Computed values

| crystal | symmetry | system | functional | remark | result |
|---|---|---|---|---|---|
| sapphire (Al2O3) | - | substitutional Ru impurity at the Al site, charge +2, spin 3/2, about C3 symmetry, nucleus: O with 4 Al at 1.85 to 2.00 Å, 3.48 Å from the atom with the most spin, mean of 3 alike | r2SCAN on HSE06 geometries | - | nuclear quadrupole coupling constant of ¹⁷O 2.14 MHz; Voronoi atomic spin population ρ 0.007 electrons |
| monoclinic HfO2 | P2_1/c, #14 | vacancy–S defect pair (Vac_O–S_O), charge -1, spin 1/2, on the O site with 3 Hf at a mean 2.08 Å and the O site with 3 Hf at a mean 2.08 Å, about C1 symmetry, nucleus: O with 4 Hf at 2.14 to 2.26 Å, 2.14 Å from the atom with the most spin | HSE06 | this charge is never the stable one; the sign means little, as η is near 1 | nuclear quadrupole coupling constant of ¹⁷O 0.28 MHz; EFG asymmetry parameter η 0.94 |